Simulation summary

At the PET-OMAD-S (machine-learned potential) level, ordered Ga0.75Al0.25As (Pm, #6) shows a ΔEf of -0.33 eV per atom.
According to PBE, AuCu5Sn6 (P-3m1, #164) has a ΔEf of -0.06 eV per atom.
According to PBEsol, TiTa2W3 (P2/m, #10) (remark: doubtful: it includes the strain energy of another functional's geometry) has a ΔEf of -0.02 eV per atom.
At the r²SCAN level, NbWO4 (P-42_1m, #113) shows a ΔEf of -2.44 eV per atom.